Relaxed structures from a DFT study of the aqueous cleavage of the Si-C bond of SiF3-CH2SiH3 (a cluster model of SiC or SiCO) by HF; 3 further explicit waters

They can include metastable forms and fragments. Learned potentials proposed many of the starting structures.

The products' complex (1 C, 4 F, 12 H, 3 O and 2 Si atoms, singlet), relaxed in B3LYP-D4 in a continuum of water:
22
pbc="F F F"
F 0.785 1.841 -2.293
Si 0.294 0.323 -2.567
F -0.625 0.792 -3.861
F 1.26 -0.608 -3.469
C -1.201 1.567 1.169
Si 0.528 1.554 1.879
F -0.974 -0.385 -1.853
O 0.916 -2.36 0.015
O 1.225 -0.141 -1.063
O -1.485 -2.137 1.217
H -1.543 2.6 0.994
H -1.905 1.084 1.866
H 0.555 2.259 3.19
H 1.493 2.243 0.982
H 1.013 0.168 2.108
H 2.151 0.141 -0.986
H 0.03 -2.323 0.469
H 0.851 -3.076 -0.637
H 1.113 -1.103 -0.628
H -1.236 1.023 0.213
H -1.809 -1.233 1.073
H -1.434 -2.227 2.182

An intermediate (1 C, 4 F, 12 H, 3 O and 2 Si atoms, singlet), relaxed in B3LYP-D4 in a continuum of water:
22
pbc="F F F"
F -2.017 -0.165 0.274
Si -0.815 -1.264 0.327
F -1.871 -2.525 0.63
F -0.124 -1.413 1.797
C -0.057 -1.963 -1.207
Si 1.487 -2.993 -0.919
F 0.007 2.027 -1.811
O -0.674 3.631 -0.15
O 0.414 0.269 0.18
O 0.049 2.159 2.048
H -0.795 -2.613 -1.704
H 0.218 -1.161 -1.911
H 1.199 -4.129 -0.007
H 2.567 -2.173 -0.314
H 1.982 -3.542 -2.208
H -1.633 3.789 -0.159
H -0.479 3.187 0.713
H -0.31 2.736 -1.134
H -0.629 1.945 2.71
H 0.342 0.923 0.931
H 0.818 2.466 2.556
H 0.322 0.81 -0.641
